Computed values

With r2SCAN meta-GGA, we obtain for HoIrSi3 in I4mm (remark: metallic, and in good metals electrons carry most of the heat) a Pugh's ratio B/G of 2.19, a longitudinal wave velocity of 5.11 km/s, a S-wave velocity VS of 2.72 km/s, a Debye-averaged speed of sound of 3.04 km/s, a θD of 353 K and a κph,min of 0.89 W/mK.
With r2SCAN meta-GGA, we obtain for orthorhombic BaSrLa₄O₈ in Pmc2₁ a Pugh's ratio B/G of 1.87, a longitudinal wave velocity of 4.64 km/s, a S-wave velocity VS of 2.59 km/s, a Debye-averaged speed of sound of 2.89 km/s, a θD of 332 K and a κph,min of 0.82 W/mK.